1. AuBiS2 [P3m1]: rev-vdW-DF2 formation energy per atom -0.12 eV/atom
2. Al2KNaSb8 [Pm]: r²SCAN+rVV10 K0 26 GPa
3. Ag3BiO3 [R3c]: optB86b-vdW formation energy per atom -0.49 eV/atom
4. ZrCuSiAs-type AsLaOZn [P4/nmm]: r²SCAN magnetization M 0.00 μ_B/atom
5. KTP-type AsO5TiTl: r²SCAN+U K0 72 GPa
6. B2CMg(101) [Cmcm]: r²SCAN work function Φ 3.72 eV
7. As3Sb4Se(10-1) [Pm]: r²SCAN+rVV10 surface formation energy 0.34 J m⁻²
8. K2PdSeTe [Imm2]: vdW-DF3-opt2 density ρ 4.45 g cm⁻³, energy relative to competing phases 12 meV/atom
9. cesium selenate [Pnma]: HSE magnetization M 0.00 μ_B/atom
10. Bi3TeTh2 [P4mm], spin-orbit: if heavy: Ziman's formula (on r²SCAN's electron-phonon coupling, with PBEsol's spin-orbit correction) r2SCAN phonon-limited temperature coefficient of resistivity α at room temperature with any correction for spin-orbit coupling 0.343 % per K
11. half-Heusler IrSnTa, temperature: 300: r²SCAN+rVV10 κph ∥ c (300 K, BTE, r2SCAN) 22.89 W/m-K
12. zirconium diiodide [P63/mmc], temperature: 300: r²SCAN+rVV10 lattice thermal conductivity along the most conductive direction at room temperature (BTE, r2SCAN) 13.90 W/m-K, isotopically pure average lattice thermal conductivity at room temperature (r2SCAN, BTE) 9.81 W/m-K, 4ph scattering rate Γ_4ph normalised by the total rate for heat-carrying modes at room temperature (BTE with r2SCAN force constants) 5.4 %, phonon mean free path at 50% cumulative lattice thermal conductivity at room temperature (BTE, r2SCAN) 68.6 nm, lattice thermal conductivity along the a axis at room temperature from the Boltzmann transport equation with r2SCAN 13.90 W/m-K, κph(300 K) parallel to b from the Peierls–Boltzmann equation at the r²SCAN level 13.90 W/m-K